Computed values

Within PBEsol, CZTSe (Cu₂ZnSnSe₄) (No. 121) ((001) in-plane biaxial strain of +1.6%) is found to have an a of 5.756 Å, a unit-cell parameter c of 11.09 Å, a theoretical density of 5.667 g/cm3, an average nearest-neighbor distance ⟨dNN⟩ of 2.431 Å, a distance from zinc to the closest atom in its first coordination shell of 2.471 Å and a longest Zn bond length in the first coordination shell of 2.471 Å. In the lab, unstrained Cu2ZnSnSe4 (stannite, I-42m) shows a = 5.688, c = 11.341 Å (300 K) and a density of 5.67 g/cm³ (298 K).

copper(I) oxide (Cu₂O) (No. 224) (+3% uniaxial strain parallel to [110]) was studied in HSE06, where its computed VBM–CBM gap equals 2.02 eV. In the lab, unstrained Cu2O (cuprite, Pn-3m) shows a band gap of 2.0 eV.

Ba₂GaTaO₆ (No. 225) was studied in SevenNet-l3i5+D3(BJ) (machine-learned potential), where its E_f equals -2.81 eV per atom.

ordered Mg₀.₇₅Zn₀.₂₅O (No. 221) (-0.5% uniaxial strain parallel to [110]) was studied in GW (G₀W₀@PBE), where its computed min. direct gap equals 5.174 eV.